Task: estimate the HSE06@PBE result for the (0001) surface of beta-Ge3N4 in P63/m (6.2 Å film).
Answer: computed energy band gap 2.39 eV